Simulation summary

Crystal	System	Functional	Remark	Result
amorphous Ga-Zn-O with Ga:Zn = 1:5	O atom (bonded to 4 Zn at 1.94 to 2.01 Å), defect-free, melt-quenched sample 6	r²SCAN	such values missed their lab check; a learned potential made the glass	quadrupole coupling C_Q of ¹⁷O -1.88 MHz; field-gradient asymmetry η 0.73
amorphous In-Zn-O with In:Zn = 2:1	O atom (bonded to 4 Zn; 3.41 Å from the defect) at an O vacancy (charge 0; the missing O was bonded to 1 In and 3 Zn; nearest metals Zn at 1.9 Å, In at 2.2 Å, Zn at 2.3 Å, Zn at 2.3 Å and In at 3.3 Å)	HSE06 on r2SCAN geometries	such values missed their lab check; a learned potential made the glass; includes a lasting rearrangement of the glass	quadrupole coupling C_Q of ¹⁷O -2.25 MHz
amorphous Ga-Zn-O with Ga:Zn = 5:1	O atom (bonded to 3 Ga; 2.50 Å from the defect) (the higher in coupling of 2 such) at an O vacancy holding two H (charge +2; as one H on metal and a hydroxyl; the missing O was bonded to 3 Ga; nearest metals Ga at 1.8 Å, Ga at 2.0 Å, Ga at 2.2 Å, Ga at 3.1 Å and Zn at 3.6 Å)	HSE06 on r2SCAN geometries	such values missed their lab check; a learned potential made the glass	quadrupole coupling C_Q of ¹⁷O 4.47 MHz
a-InGaZnO (In:Ga:Zn = 1:1:2)	O atom (bonded to 2 Ga and 1 Zn; 2.86 Å from the defect) at interstitial H (charge -1; as H on metal; nearest metals Ga at 1.7 Å, Zn at 1.8 Å, Zn at 2.3 Å, Ga at 2.4 Å and Ga at 3.5 Å)	LAK on r2SCAN geometries	such values missed their lab check; a learned potential made the glass; usually not the lowest form at this charge	quadrupole coupling C_Q of ¹⁷O 5.01 MHz
amorphous In-Ga-O with In:Ga = 2:1	O atom (bonded to 3 In and 1 Ga at 1.85 to 2.38 Å), defect-free, melt-quenched sample 7	HSE06 on r2SCAN geometries	such values missed their lab check; a learned potential made the glass	quadrupole coupling C_Q of ¹⁷O 3.28 MHz
amorphous In-Ga-Zn oxide (In:Ga:Zn = 3:1:1)	O atom (bonded to 3 In and 1 Ga; 2.74 Å from the defect) at interstitial H (charge -1; as a hydroxyl; nearest metals In at 2.4 Å, In at 2.7 Å, In at 2.7 Å, In at 3.0 Å and Ga at 3.2 Å)	HSE06 on r2SCAN geometries	such values missed their lab check; a learned potential made the glass; the structure isn't a minimum in HSE06; it may ionize in a larger cell; metals trap two of the electrons, and in HSE06 such forms are almost never as stable as charge +1	quadrupole coupling C_Q of ¹⁷O -2.17 MHz
amorphous In-Ga-Zn oxide (In:Ga:Zn = 4:1:1)	O atom (bonded to 1 In and 2 Ga; 3.21 Å from the defect) at an O vacancy (charge 0; the missing O was bonded to 2 In and 1 Ga; nearest metals In at 1.3 Å, In at 1.9 Å, Ga at 2.6 Å, Zn at 3.1 Å and In at 3.9 Å)	HSE06 on r2SCAN geometries	such values missed their lab check; a learned potential made the glass; the sign means little, as η is near 1	quadrupole coupling C_Q of ¹⁷O -5.01 MHz
a-InGaZnO (In:Ga:Zn = 2:1:3)	O atom (bonded to 1 In, 1 Ga and 2 Zn at 1.89 to 2.28 Å), defect-free, melt-quenched sample 4	HSE06 on r2SCAN geometries	such values missed their lab check; a learned potential made the glass; the sign means little, as η is near 1	quadrupole coupling C_Q of ¹⁷O 2.31 MHz
amorphous Ga-Zn-O with Ga:Zn = 1:1	O atom (bonded to 1 Ga and 3 Zn; 3.63 Å from the defect) at an O vacancy (charge +2; the missing O was bonded to 2 Ga and 1 Zn; nearest metals Ga at 3.0 Å, Zn at 3.0 Å, Ga at 3.0 Å, Ga at 3.0 Å and Ga at 3.7 Å)	r²SCAN	such values missed their lab check; a learned potential made the glass; includes a lasting rearrangement of the glass	quadrupole coupling C_Q of ¹⁷O -3.58 MHz; field-gradient asymmetry η 0.64
amorphous In-Ga-O with In:Ga = 1:1	O atom (bonded to 2 In and 1 Ga; 3.33 Å from the defect) at an O vacancy holding one H (charge -1; as H on metal; the missing O was bonded to 1 In and 3 Ga; nearest metals In at 1.5 Å, Ga at 1.7 Å, Ga at 2.1 Å, Ga at 2.7 Å and Ga at 3.0 Å)	LAK on r2SCAN geometries	such values missed their lab check; a learned potential made the glass; metals trap two of the electrons, and in HSE06 such forms are almost never as stable as charge +1; includes a lasting rearrangement of the glass	quadrupole coupling C_Q of ¹⁷O 3.79 MHz
Ga2O3 with an amorphous structure	O atom (bonded to 3 Ga; 3.60 Å from the defect) at interstitial H (charge -1; as a hydroxyl; nearest metals Ga at 2.3 Å, Ga at 2.5 Å, Ga at 2.7 Å, Ga at 2.8 Å and Ga at 3.0 Å)	r²SCAN	such values missed their lab check; a learned potential made the glass; metals trap two of the electrons; includes a lasting rearrangement of the glass	quadrupole coupling C_Q of ¹⁷O 5.18 MHz; field-gradient asymmetry η 0.36
amorphous Ga-Zn-O with Ga:Zn = 1:2	O atom (bonded to 3 Ga; 2.02 Å from the defect) at an O vacancy (charge 0; the missing O was bonded to 3 Ga; nearest metals Ga at 1.4 Å, Ga at 1.7 Å, Ga at 2.4 Å, Zn at 3.4 Å and Zn at 3.7 Å)	LAK on r2SCAN geometries	such values missed their lab check; a learned potential made the glass; includes a lasting rearrangement of the glass	quadrupole coupling C_Q of ¹⁷O 5.08 MHz
a-InGaZnO (In:Ga:Zn = 3:1:2)	O atom (neighbours Zn at 2.03 Å (which has 3 O), In at 2.15 Å (5 O), Zn at 2.16 Å (4 O), In at 2.26 Å (5 O); 2.55 Å from the defect) at an O vacancy holding one H (charge -1; as H on metal; the missing O was bonded to 1 In and 3 Zn; nearest metals Zn at 1.7 Å, Zn at 1.9 Å, In at 2.0 Å, Zn at 2.1 Å and Zn at 3.3 Å)	HSE06 on r2SCAN geometries	such values missed their lab check; a learned potential made the glass; it may ionize in a larger cell; metals trap two of the electrons, and in HSE06 such forms are almost never as stable as charge +1	quadrupole coupling C_Q of ¹⁷O 4.94 MHz; field-gradient asymmetry η 0.32
amorphous In-Zn oxide (In:Zn = 1:2)	O atom (bonded to 2 In and 2 Zn; 3.96 Å from the defect) at an O vacancy with two H 4.1 and 4.2 Å away (charge 0; as two H on metals; the missing O was bonded to 4 In; the metals nearest to the vacant site are In at 2.3 Å, In at 2.6 Å, In at 2.6 Å, In at 2.8 Å and Zn at 3.0 Å)	HSE06 on r2SCAN geometries	such values missed their lab check; a learned potential made the glass	quadrupole coupling C_Q of ¹⁷O -2.49 MHz
a-InGaZnO (In:Ga:Zn = 1:3:6)	O atom (neighbours Ga at 1.95 Å (which has 5 O), In at 2.10 Å (5 O), Zn at 2.13 Å (4 O), Zn at 2.13 Å (4 O); 3.1 Å from the defect) at an O vacancy holding one H (charge +1; as H on metal; the missing O was bonded to 3 In and 1 Zn; nearest metals In at 2.2 Å, In at 2.5 Å, Zn at 2.5 Å, In at 2.5 Å and In at 3.0 Å)	LAK on r2SCAN geometries	such values missed their lab check; a learned potential made the glass	quadrupole coupling C_Q of ¹⁷O -1.94 MHz; field-gradient asymmetry η 0.24
amorphous In-Ga-O with In:Ga = 1:5	O atom (bonded to 1 In and 2 Ga; 3.39 Å from the defect) at an O vacancy holding one H (charge +1; as H on metal; the missing O was bonded to 4 Ga; nearest metals Ga at 1.9 Å, Ga at 2.1 Å, Ga at 2.5 Å, Ga at 2.7 Å and Ga at 3.0 Å)	LAK on r2SCAN geometries	such values missed their lab check; a learned potential made the glass; the structure isn't a minimum in HSE06; includes a lasting rearrangement of the glass	quadrupole coupling C_Q of ¹⁷O 5.06 MHz